Formula & Space group & Case & Method & Remark & Formation energy [eV] \\
\hline
Si3C & P3m1 & V(Si)⁰ (site 8 of 9), carbon-rich, 36 atoms/cell & PET-OMAD-S (machine-learned potential) & - & 0.04 \\
SnGe2SiO8 & C2/m & Si(Ge)⁰, 36-atom cell, chemical potentials of the pure elements & SevenNet-l3i5 (machine-learned potential) & - & -2.57 \\
Al2PAs & R3m & V(P)⁰, 28-atom cell, chemical potentials of the pure elements & DFT-PBEsol & - & 4.23 \\
chromium monoboride & Cmcm & H(i)⁰, chromium-rich, 24 atoms/cell & DFT (LDA) & doubtful: it includes the strain energy of another functional's geometry & 0.61 \\
GeSc2SeTe3 & Imm2 & V(Sc)⁰ (next to 2 Se and 4 Te), 35-atom cell, chemical potentials of the pure elements & AM05 & doubtful: it includes the strain energy of another functional's geometry & 4.01 \\
HfSnO4 & Cmmm & neutral O vacancy (next to 2 Hf and 1 Sn), 24-atom cell, from the pure elements & MACE-MPA-0+D3(BJ) (machine-learned potential) & - & 5.19 \\
B82-Zr2Al & P63/mmc & neutral Zr vacancy (11-fold site), 36-atom cell, Zr-rich & DFT-PBE & doubtful: it includes the strain energy of another functional's geometry & 2.37 \\
MgZn5O6 & R3 & neutral Zn vacancy (site 1 of 3), 24-atom cell, from the pure elements & DFT-PBE & - & 5.38 \\